DFT results

Within r2SCAN, tetragonal CsKNa2Li12Si4O16 in I4/m, tetragonal is found to have a volumetric mass density of 2.89 g/cm³, a decomposition energy (negative if stable) of -9 meV atom⁻¹ and a cohesive energy of 4.92 eV atom⁻¹.
The (100) surface of Y3Al3Mo2O12 in Ia-3d was studied in r2SCAN+U (remark: may be polar), where its surface energy equals 1.95 J m-2.
Within r2SCAN+U, α-Mn2V2O7 in P-1 is found to have a volumetric mass density of 3.83 g/cm³ and a decomposition energy (negative if stable) of -12 meV atom⁻¹. Experimentally, Mn2V2O7 (thortveitite type, C2/m) has a density of 3.79 g/cm³ (pycnometry).
Within r2SCAN, the (101) surface plane of tetragonal tribarium silicate (Ba3SiO5) in I4/mcm, tetragonal is found to have a surface energy of 0.81 J m-2.